compound & symmetry & system & theory & remark & result \\
\hline
amorphous mixed oxide of indium, gallium and zinc in the atomic proportions 1:3:6 & - & O atom (bonded to 5 Zn; to 4 Zn without the defect; 3.12 Å from the defect) at an O vacancy (charge 0; the missing O was bonded to 1 Ga and 2 Zn; nearest metals Zn at 1.3 Å, Ga at 1.6 Å, Ga at 2.8 Å, Zn at 2.9 Å and Zn at 3.4 Å) & r2SCAN & not checked against measurements; a learned potential made the glass; with the core hole its sign may differ & initial-state O 1s binding-energy shift (relative to its element's mean in the defect-free film) -0.13 eV; initial-state O 1s binding-energy shift (relative to the same atom without the defect) -0.04 eV \\
3C-carborundum & F-43m, no. 216 & complex formed by an interstitial H atom and an interstitial H atom, 3C polytype, charge 0, Cs symmetry, atom: the defect's H nearest to C, with 1 C and 1 Si as neighbours & r2SCAN & - & on-site force constant (stiffest axis, with all other atoms held) 37.3 eV/Å²; on-site force constant (middle axis, with all other atoms held) 0.82 eV/Å²; on-site force constant (softest axis, with all other atoms held) 0.70 eV/Å²; harmonic zero-point energy with H less that with D 70 meV \\
[WO4]2- + C2H4O3 = [WO2(C2H2O3)(OH)2]2- (aqueous) & - & ligand, in any protonation state: glycolate & PBE0-D3(BJ)/SMD//B3LYP-D4 with 12 explicit outer waters & not checked against measurements, and ωB97M-V/SMD's mean absolute error on binding constants is 2.5 log units & log10 of the equilibrium constant at 25 °C 2.3 \\
gaseous AlMe2Br & - & name: bromodimethylaluminium & G0W0@ωB97X-D3(BJ)//ωB97X-D3(BJ) & - & binding energy of occupied level 1 (counted from the highest, with levels of like energy grouped) 10.2 eV \\
hydroxylated monoclinic HfO2(001), with 7.6 bridging OH per nm², then modified (added HCl: 0.9 per nm²) & - & recoil ejection of Cl from the surface, T = 0 K, cell area A = 1.06 nm², E_recoil = 6.365 eV, outward and ⊥ surface, outermost Cl bound to 1 surface Hf, single trajectory & r2SCAN molecular dynamics & - & rise of the Cl (at 8.8 fs) 0.51 Å; rise of the Cl (at 17.8 fs) 1.00 Å; rise of the Cl (at 28.3 fs) 1.54 Å; rise of the Cl (at 38.8 fs) 2.03 Å; rise of the Cl (at 50.8 fs) 2.56 Å \\
polar orthorhombic (Pca21) Hf0.5Zr0.5O2 with Y on 9.38% of the cation sites and V on 9.38% of the cation sites & - & 0 GPa, Hf13Zr13Y3V3O64 quasirandom supercell, single configuration, single domain, 1-axis on the long axis, 3-axis on the polarization vector as defined from cubic fluorite & HSE06 & not checked against measurements; the polar phase is strongly distorted & piezoelectric constant e31 -2.55 C/m²; piezoelectric constant e32 -1.90 C/m²; piezoelectric constant e15 -0.65 C/m²; piezoelectric constant e24 0.69 C/m² \\
amorphous mixed oxide of indium, gallium and zinc in the atomic proportions 2:3:1 & - & Ga atom (bonded to 4 O; 3.60 Å from the defect) at interstitial H (charge -1; as H on metal; nearest metals In at 1.7 Å, In at 3.0 Å, Ga at 3.1 Å, Ga at 3.3 Å and Ga at 3.6 Å) & r2SCAN & not checked against measurements; a learned potential made the glass; usually not the lowest form at this charge; without the cell's charged background, about 0.2 eV higher per unit of positive charge; with the core hole its sign may differ & initial-state Ga 1s binding-energy shift (relative to its element's mean in the defect-free film) -0.21 eV; initial-state Ga 1s binding-energy shift (relative to the same atom without the defect) 0.01 eV \\
elementary step RhF6* → RhF5* + F* on B-covered Rh(111) with 23.8 preadsorbed B atoms per nm² & - & in-plane cell area 1.01 nm² & rev-vdW-DF2 & this method missed its lab check on clean surfaces' barriers; the surface itself rearranges; the layer rearranges into a lower form than its reference; an adsorbed state may be short-lived; the layer has a lower arrangement that the search missed; counts from the reactant's rearranged layer & activation barrier from the adsorbed reactant 0.09 eV \\
In-Ga-O in the amorphous phase (In:Ga at. ratio 3:1) & - & O atom (bonded to 3 In; 2.55 Å from the defect) at an O vacancy with one H 3.6 Å away (charge -1; as H on metal; the missing O was bonded to 3 In and 1 Ga; the metals nearest to the vacant site are Ga at 1.3 Å, In at 1.7 Å, In at 2.6 Å, In at 2.6 Å and In at 3.7 Å) & r2SCAN & such values missed their lab check; a learned potential made the glass; metals trap two of the electrons, and in HSE06 such forms are almost never as stable as charge +1 & quadrupole coupling C_Q of ¹⁷O 5.87 MHz; field-gradient asymmetry η 0.16 \\
monoclinic zirconium oxide & P2_1/c, no. 14 & complex formed by a Cl atom occupying an O lattice site and a F atom occupying an O lattice site, charge -1, spin 1/2, on the O site with 3 Zr at a mean 2.09 Å and the O site with 3 Zr at a mean 2.09 Å, about C1 symmetry, nucleus: Zr with 7 O at 2.06 to 2.29 Å, 3.26 Å from the atom with the most spin & PBEsol on HSE06 geometries & hardly checked against measurements for such a metal; this charge is never the stable one; much of the isotropic part may be the PAW potential's error; the isotropic part is numerically unsure by about 3 MHz; the orbital term is left out, and may be large; the isotropic part lacks core polarization & isotropic ⁹¹Zr hyperfine coupling a 13.1 MHz \\
MgAl2O4 spinel & Fd-3m & Be on Mg's site & r2SCAN & - & unpaired electrons (charge +1) 1; unpaired electrons (charge 0) 0.0 \\
near-interface As dangling bond with two As-Ga back bonds in Al2O3/As-terminated GaAs(001) & - & 0.7 Å into the GaAs from interface 1, the upper As-terminated (001) face of GaAs against Al2O3, total charge 0, reaction: As-H → H in one of that atom's back bonds & HSE06 & one path at one site in one model; the bonds that change differ from those named; the products have a lower arrangement; not checked against measurements & reverse barrier 0.08 eV; reaction energy (final less initial state) 1.61 eV \\